Relaxed structures from a DFT study of an adlayer of acac on Co/Si-terminated CoSi(100)

They can include metastable forms and reference structures, such as a clean host or a free molecule. Learned potentials proposed many of the starting structures, and made any amorphous part.

A slab (64 Co and 64 Si atoms), relaxed in rev-vdW-DF2 with the first 64 atoms held:
128
Lattice="12.4992 0 0 0 12.4992 0 0 0 27.5" pbc="T T F"
Co 0 2.219 6
Co 6.25 2.219 6
Co 3.125 5.344 6
Co 9.374 5.344 6
Co 0 8.469 6
Co 6.25 8.469 6
Co 3.125 11.594 6
Co 9.374 11.594 6
Si 0.983 0 6.055
Si 7.232 0 6.055
Si 4.107 3.125 6.055
Si 10.357 3.125 6.055
Si 0.983 6.25 6.055
Si 7.232 6.25 6.055
Si 4.107 9.374 6.055
Si 10.357 9.374 6.055
Si 4.687 0.58 6.874
Si 10.937 0.58 6.874
Co 2.468 1.562 6.929
Co 8.718 1.562 6.929
Si 1.562 3.704 6.874
Si 7.812 3.704 6.874
Co 5.593 4.687 6.929
Co 11.842 4.687 6.929
Si 4.687 6.829 6.874
Si 10.937 6.829 6.874
Co 2.468 7.812 6.929
Co 8.718 7.812 6.929
Si 1.562 9.954 6.874
Si 7.812 9.954 6.874
Co 5.593 10.937 6.929
Co 11.842 10.937 6.929
Co 4.687 2.468 8.21
Co 10.937 2.468 8.21
Co 1.562 5.593 8.21
Co 7.812 5.593 8.21
Co 4.687 8.718 8.21
Co 10.937 8.718 8.21
Co 1.562 11.842 8.21
Co 7.812 11.842 8.21
Si 0.58 1.562 8.264
Si 6.829 1.562 8.264
Si 3.704 4.687 8.264
Si 9.954 4.687 8.264
Si 0.58 7.812 8.264
Si 6.829 7.812 8.264
Si 3.704 10.937 8.264
Si 9.954 10.937 8.264
Co 5.344 0 9.138
Co 11.594 0 9.138
Si 3.125 0.983 9.084
Si 9.374 0.983 9.084
Co 2.219 3.125 9.138
Co 8.469 3.125 9.138
Si 0 4.107 9.084
Si 6.25 4.107 9.084
Co 5.344 6.25 9.138
Co 11.594 6.25 9.138
Si 3.125 7.232 9.084
Si 9.374 7.232 9.084
Co 2.219 9.374 9.138
Co 8.469 9.374 9.138
Si 0 10.357 9.084
Si 6.25 10.357 9.084
Co 0.013 2.216 10.427
Co 6.262 2.216 10.427
Co 3.137 5.341 10.427
Co 9.387 5.341 10.427
Co 0.013 8.466 10.427
Co 6.262 8.466 10.427
Co 3.137 11.591 10.427
Co 9.387 11.591 10.427
Si 0.984 -0.001 10.492
Si 7.234 -0.001 10.492
Si 4.109 3.124 10.492
Si 10.358 3.123 10.492
Si 0.984 6.248 10.492
Si 7.234 6.248 10.492
Si 4.109 9.373 10.492
Si 10.359 9.373 10.492
Si 4.694 0.572 11.303
Si 10.944 0.572 11.303
Co 2.486 1.538 11.312
Co 8.736 1.538 11.312
Si 1.569 3.696 11.303
Si 7.819 3.696 11.303
Co 5.61 4.662 11.312
Co 11.86 4.662 11.312
Si 4.694 6.821 11.303
Si 10.944 6.821 11.303
Co 2.486 7.787 11.312
Co 8.735 7.787 11.312
Si 1.569 9.946 11.303
Si 7.819 9.946 11.303
Co 5.61 10.912 11.312
Co 11.86 10.912 11.312
Co 4.735 2.491 12.612
Co 10.985 2.491 12.612
Co 1.61 5.616 12.612
Co 7.86 5.616 12.612
Co 4.735 8.741 12.612
Co 10.985 8.741 12.611
Co 1.61 11.865 12.611
Co 7.86 11.866 12.612
Si 0.609 1.546 12.837
Si 6.859 1.545 12.838
Si 3.734 4.67 12.837
Si 9.983 4.67 12.837
Si 0.609 7.795 12.837
Si 6.859 7.795 12.837
Si 3.734 10.919 12.837
Si 9.983 10.92 12.837
Co 2.213 3.075 13.408
Co 8.462 3.074 13.409
Co 5.338 6.2 13.409
Co 11.587 6.199 13.408
Co 2.213 9.324 13.408
Co 8.463 9.325 13.408
Co 5.337 12.449 13.409
Co 11.588 12.449 13.408
Si 3.223 0.948 13.473
Si 9.473 0.948 13.473
Si 0.099 4.072 13.473
Si 6.348 4.072 13.473
Si 3.224 7.197 13.473
Si 9.473 7.197 13.473
Si 0.098 10.322 13.473
Si 6.348 10.322 13.473
